Simulation summary

Crystal	Space group	Functional	Remark	Formation energy [eV/atom]
InScB2N4	I-42m, #121	BEEF-vdW	-	-0.33
NaBaSb	P4/nmm	DFT-PBEsol	-	-0.84
Ni2CuSn	P63/mmc, #194	hybrid DFT (HSE06)	-	-0.02
MoCuNi2	I4/mmm, #139	DFT (r2SCAN)	-	0.11
TiSi3C4	R3m, #160	RPA@r2SCAN	-	-0.21
OsGe	P213, #198	TM	-	-0.01
CSi2	I41/amd, #141	SCAN	-	0.18
GaInSSe	R3m	MACE-MPA-0 (machine-learned potential)	doubtful: it relaxed to a cell whose proportions differ from the given one's by over 8%	-0.41
bilayer nickelate La3Ni2O6	-	r2SCAN-L	doubtful: it includes the strain energy of another functional's geometry	-2.73
KCdBiCl6	P312, #149	PET-OMAD-S (machine-learned potential)	-	-1.30
Sr2Ag	Pnnm, #58	MS-PBEl	-	-0.16
Rh2ZnSi2	P4/mbm, #127	DFT-PBEsol	-	-0.51
CrFeCoSi	F-43m	DFT-PBEsol	-	-0.34
CuHf2P3	P-4m2, #115	DFT-PBEsol	-	-0.84
Sc2HfZnN	P4/mmm	PET-OMat-S (machine-learned potential)	-	-0.94
Cu7Al	P-6m2	MS0	doubtful: it includes the strain energy of another functional's geometry	-0.12